gas-phase dissociation GaH2(hmds) → GaH(hmds) + H, hmds: bis(trimethylsilyl)amido by PBE0-D3(BJ)//ωB97X-D3(BJ) (remark: not checked against measurements) -> bond dissociation energy at 0 K 3.23 eV